DFT results

tetragonal Pd6RhTa (I4/mmm); r2SCAN; nearest neighbours (Rh–Pd): 2.72 Å; nearest neighbours (Ta–Pd): 2.72 Å; nearest neighbours (Pd–Pd): 2.76 Å
monoclinic Tc2PbBaO8 (C2/m); r2SCAN; nearest neighbours (Tc–O): 1.76 Å; nearest neighbours (Pb–O): 2.51 Å; nearest neighbours (Ba–O): 2.71 Å
tetragonal In3HfSc12 (P4/mmm); r2SCAN; nearest neighbours (Sc–Sc): 3.17 Å; nearest neighbours (Sc–In): 3.20 Å; nearest neighbours (Sc–Hf): 3.21 Å
monoclinic Ac2LaNa3S6 (C2/m); r²SCAN+rVV10; nearest neighbours (La–S): 2.91 Å; nearest neighbours (Na–S): 2.95 Å; nearest neighbours (Ac–S): 2.97 Å
monoclinic CuRbCl3 (C2/c); r²SCAN+U+rVV10; nearest neighbours (Cu–Cl): 2.30 Å; nearest neighbours (Rb–Cl): 3.36 Å
KGa(SeO3)2 (Pnma); r2SCAN; nearest neighbours (Se–O): 1.70 Å; nearest neighbours (Ga–O): 1.96 Å; nearest neighbours (K–O): 2.83 Å
monoclinic Au3Ag2S3 (C2); r²SCAN+rVV10; nearest neighbours (Au–S): 2.30 Å; nearest neighbours (Ag–S): 2.50 Å
Pt2Ag4Au3 (C2/m); r2SCAN; nearest neighbours (Pt–Au): 2.82 Å; nearest neighbours (Pt–Pt): 2.82 Å; nearest neighbours (Pt–Ag): 2.84 Å; nearest neighbours (Ag–Au): 2.86 Å
AcScZn2Al2 (P-3m1); r2SCAN; nearest neighbours (Zn–Al): 2.56 Å; nearest neighbours (Sc–Zn): 2.93 Å; nearest neighbours (Ac–Al): 3.46 Å
hexagonal InVHfC (P6_3mc); r2SCAN; nearest neighbours (V–C): 2.08 Å; nearest neighbours (Hf–C): 2.24 Å; nearest neighbours (V–In): 2.93 Å
hexagonal AgPd6Ni2 (P-6m2); r2SCAN; nearest neighbours (Ni–Pd): 2.55 Å; nearest neighbours (Pd–Pd): 2.65 Å; nearest neighbours (Ag–Ag): 2.75 Å
GeVO4 (I-4); r²SCAN+U; nearest neighbours (Ge–O): 1.75 Å; nearest neighbours (V–O): 1.78 Å
orthorhombic SnCaBaSb2 (Cmc2_1); r²SCAN+rVV10; nearest neighbours (Sn–Sb): 2.98 Å; nearest neighbours (Ca–Sb): 3.16 Å; nearest neighbours (Ba–Sb): 3.51 Å
monoclinic CeLaTl2S4 (P2/m); r²SCAN+rVV10; nearest neighbours (Ce–S): 2.86 Å; nearest neighbours (La–S): 2.89 Å; nearest neighbours (Tl–S): 3.24 Å
monoclinic LaPb2TlBr8 (P2/m); r²SCAN+rVV10; nearest neighbours (La–Br): 2.93 Å; nearest neighbours (Pb–Br): 2.94 Å; nearest neighbours (Tl–Br): 3.22 Å
Rb2PuO2Cl4 (C2/m); r²SCAN+U; nearest neighbours (Pu–O): 1.73 Å; nearest neighbours (Pu–Cl): 2.68 Å; nearest neighbours (Rb–Cl): 3.38 Å
monoclinic BaKAsS4 (P2_1/m); r²SCAN+rVV10; nearest neighbours (As–S): 2.15 Å; nearest neighbours (Ba–S): 3.13 Å; nearest neighbours (K–S): 3.24 Å
monoclinic MoV2S6 (C2/m); r²SCAN+rVV10; nearest neighbours (V–S): 2.27 Å; nearest neighbours (Mo–S): 2.42 Å
Ca3Zn4Al7 (C2/m); r2SCAN; nearest neighbours (Zn–Al): 2.57 Å; nearest neighbours (Ca–Zn): 3.07 Å
monoclinic Pd8Ti2Y (C2/m); r2SCAN; nearest neighbours (Ti–Pd): 2.63 Å; nearest neighbours (Y–Pd): 2.83 Å
rhombohedral CuK2Rb3As2 (R-3m); r²SCAN+rVV10; nearest neighbours (Cu–As): 2.31 Å; nearest neighbours (K–As): 3.39 Å; nearest neighbours (Rb–Cu): 3.42 Å; nearest neighbours (Rb–K): 3.58 Å
monoclinic ZnAg4Cl6 (Cc); r²SCAN+rVV10; nearest neighbours (Zn–Cl): 2.24 Å; nearest neighbours (Ag–Cl): 2.52 Å
Na2CdSiS4 (I-4); r2SCAN; nearest neighbours (Si–S): 2.13 Å; nearest neighbours (Cd–S): 2.53 Å; nearest neighbours (Na–S): 2.70 Å
rhombohedral Zn2BiCsCl8 (R-3); r²SCAN+rVV10; nearest neighbours (Zn–Cl): 2.18 Å; nearest neighbours (Bi–Cl): 2.72 Å; nearest neighbours (Cs–Cl): 3.68 Å
rhombohedral Be2BiRbF8 (R32); r2SCAN; nearest neighbours (Be–F): 1.47 Å; nearest neighbours (Bi–F): 2.28 Å; nearest neighbours (Rb–F): 2.94 Å
triclinic Ba3Al2P4O16 (P-1); r2SCAN; nearest neighbours (P–O): 1.50 Å; nearest neighbours (Al–O): 1.74 Å; nearest neighbours (Ba–O): 2.64 Å
Pb6Bi2Po2S7 (R-3m); r²SCAN+rVV10; nearest neighbours (Pb–S): 2.97 Å; nearest neighbours (Bi–S): 3.01 Å; nearest neighbours (Bi–Po): 3.09 Å
rhombohedral PaCoF6 (R-3); r²SCAN+U; nearest neighbours (Co–F): 2.03 Å; nearest neighbours (Pa–F): 2.21 Å
tetragonal TbKCs2F6 (I4/m); r2SCAN; nearest neighbours (Tb–F): 2.19 Å; nearest neighbours (K–F): 2.58 Å; nearest neighbours (Cs–F): 3.10 Å
monoclinic TiIn2BaF8 (P2/m); r²SCAN+U; nearest neighbours (Ti–F): 1.84 Å; nearest neighbours (In–F): 2.52 Å; nearest neighbours (Ba–F): 2.66 Å
Ca2Ir2Ge (C2/c); r2SCAN; nearest neighbours (Ir–Ge): 2.48 Å; nearest neighbours (Ca–Ir): 2.98 Å
Cs4IrO6 (R-3c); r2SCAN; nearest neighbours (Ir–O): 1.88 Å; nearest neighbours (Cs–O): 2.88 Å